Calculated properties

When In₂Al₄P₅As [P3m1, No. 156] is calculated with PBEsol, the transverse speed of sound in a polycrystal is 3.341 km/s and the elastic Debye temperature is 392.9 K.

We ran PBEsol on barium magnesium telluride (BaMg₃Te₄) [Pm-3m, No. 221] and found that its volume is 31 Å³ per atom.

We ran r²SCAN on Cs₂KRbAu₄Se₄ [Imm2, No. 44] (+1% uniaxial strain along [100]) and found that its volume is 35 Å³ per atom.

When tantalum ruthenium phosphide (TaRuP) [F-43m, No. 216] is calculated with LDA, the mean electron mass is 0.29 electron masses.

When Nb₂BP [P6₃/mmc, No. 194] is calculated with LDA, the density of states within about 0.2 eV of the Fermi level is 0.284 states/eV per atom.

When Al₄TeSeS₂ [R3m, No. 160] (at 2 GPa) is calculated with HSE06+D3(BJ), the computed band gap is 0.8 eV.

We ran WC on Mg2Pb4Se5Te [P3m1] and found that its computed band gap is 0.9 eV.

When strontium gold nitride (Sr₂AuN) [R3m, No. 160] is calculated with SCAN (remark: doubtful: it includes the strain energy of another functional's geometry), the energy of formation is -0.8 eV per atom.

When calcium lanthanum vanadium oxide (CaLa₂VO₆) [R-3, No. 148] is calculated with LC-ωPBE, the net moment is 0.1 μB per atom.

When In₂AsBi [I-42d, No. 122] is calculated with PBEsol, the shear modulus (Hill average) is 19.57 GPa, the Young's modulus (Hill average) is 51.19 GPa, the elastic constant C11 is 61.74 GPa, the elastic constant C12 is 35.49 GPa, the elastic constant C13 is 35.98 GPa and the elastic constant C33 is 60.69 GPa.

We ran MS-B86bl on lanthanum copper germanide (La₄Cu₃Ge) [Pmm2, No. 25] and found that its density of states within about 0.2 eV of the Fermi level is 1.041 states/eV per atom.

When potassium copper fluoride (KCuF₂) [I-42d, No. 122] is calculated with PBEsol, the volume is 15 Å³ per atom.